## rhombohedral Co1 Ni1 Si4 [R-3m]
LDA results
density of states within about 0.4 eV of the Fermi level: 0.179 states/eV per atom

## half-Heusler LiMgBi [F-43m]
HSE06 results
computed widest gap near the Fermi level: 1.111 eV
computed gap between filled and empty levels: 1.111 eV
measured: band gap 0.4 eV (antifluorite type)

## rock-salt YN(001) slab, 4.9 Å thick layer
WC results
electron affinity: 2.16 eV

## NiAl2 [Immm], (001) surface, 12.0 Å film
r2SCAN results
density of states within about 0.2 eV of the Fermi level: 0.479 states/eV per atom

## monoclinic Br4 Mo1 O4 W1 [Pm], atomically thin sheet, 2-layer
HSE06@PBE results
ionization energy: 7.56 eV

## trigonal Hf3 S4 Se4 Zr1 [P3m1], atomically thin sheet, 2-layer
PBEsol results
ionization energy: 5.73 eV

## rhombohedral N2 Si1 Zn1 [R3m], Al substituting for Si (Al_Si), site fraction 1/7
PBEsol results
lattice constant a: 3.059 Å
lattice constant c: 15.54 Å
mean distance from the doped site to its nearest neighbour: 1.795 Å
change in volume per atom: 0.334 %

## 2H-SiC [P63mc], (10-10) surface, 8.0 Å film, hydrogen-capped
PBE results
surface energy relative to the bulk and H2 molecules: -0.047 J/m²

## cubic La2O3 [Ia-3]
vdW-DF-cx results
energy of formation: -3.62 eV/atom
measured: La2O3 (A-type hexagonal, P-3m1): formation enthalpy -1793.7 kJ/mol

## InGa3TeSe3 [P3m1], under +2% of biaxial strain in the (0001) plane (on the ordered crystal's own axes)
LDA results
computed gap between filled and empty levels: 0.085 eV

## zinc-blende InP [F-43m], (110) surface, 10.4 Å film
PBE0@PBE results
electron affinity: 3.62 eV
measured: electron affinity 4.38 eV (single crystal, (110) face, photoelectric threshold minus gap)

## hexagonal Nb1 Se4 W1 [P-6m2], neutral Nb antisite on the W site (Nb_W), 24-atom cell, μ_i = μ_i(pure element)
rev-vdW-DF2 results
remark: doubtful: it includes the strain energy of another functional's geometry
defect formation energy: -1.03 eV

## LiAg2Cd [Fm-3m], (110) surface, 11.7 Å film
revPBE+D3(BJ) results
remark: doubtful: it includes the strain energy of another functional's geometry
surface energy: 1.31 J/m2

## Sn3SiGe4 [P-43m], Sb substituting for Si, 1 in 4
PBEsol results
remark: doubtful
density of states within about 0.4 eV of the Fermi level: 0.143 states/eV per atom

## cubic Ge6 Hf4 Ni7 [Im-3m]
LDA (VWN) results
density of states within about 0.4 eV of the Fermi level: 0.738 states/eV per atom

## CsRbMg2Br3I3 [P-6m2]
RPBE results
energy of formation: -1.48 eV/atom

## natisite-type Li2TiSiO5
PBE+U results
volume: 10.5 Å³/atom

## SnGeSi4 [Imm2]
PBE results
hole mass (harmonic mean over directions): 0.156 m_e

## rhombohedral Bi1 Ge1 Sb1 Te4 [R3m], atomically thin sheet, 1 monolayer
PBE results
remark: doubtful: it includes the strain energy of another functional's geometry
energy of formation: -0.14 eV/atom

## orthorhombic ordered Sc0.75In0.25N [Cmmm], Ge substituting for N (Ge_N) (next to 2 In and 4 Sc), site fraction 1/16
r²SCANh results
remark: doubtful
net spin moment of the cell: 0.500 μB
largest spin moment on one atom: 0.097 μB

## cubic H2 Sr1(111) slab [Fm-3m], 10.2 Å thick layer
r2SCAN results
electron affinity: 2.35 eV

## Cu2InAlO4 [P-1], Pb substituting for Al, 1 in 4
PBE results
net spin moment of the cell: 0.997 μB
largest spin moment on one atom: 0.071 μB

## monoclinic Al2 As4 Ga3 P1 [Cm]
LDA results
energy of formation: -0.39 eV/atom

## tetragonal Cd2 Hg1 S3 [I-4m2], Cu substituting for Hg (Cu_Hg), site fraction 1/5
PBEsol results
remark: doubtful: the moment doesn't fit the electron count, so bands are partly filled on this k-mesh
net spin moment of the cell: 0.718 μB
largest spin moment on one atom: 0.202 μB